First-principles data

Crystal	Space group	Functional	Remark	Compression modulus [GPa]
Hg3Cd3Se2STe3	Cm, No. 8	Stillinger-Weber (force field)	-	48
HfZrN2	P-6m2	GGA-PBE	-	254
CrMoO5S	Pm, No. 6	PBE+D3(BJ)	-	19
L10 AuPd	-	PET-MAD-S 1.6 (machine-learned potential)	-	141
ordered Cd0.5Zn0.5S0.75Se0.25	Pm, No. 6	PET-OMat-S (machine-learned potential)	-	56
Bi2Ag9Au	Cmmm, No. 65	PET-MAD-S 1.6 (machine-learned potential)	-	88
Mo2WTaS8	P3m1, No. 156	GFN1-xTB (tight binding)	doubtful: it relaxed to a cell whose proportions differ from the given one's by over 8%	58
SnZrS4	P2/m, No. 10	PET-OMat-S+D3(BJ) (machine-learned potential)	-	40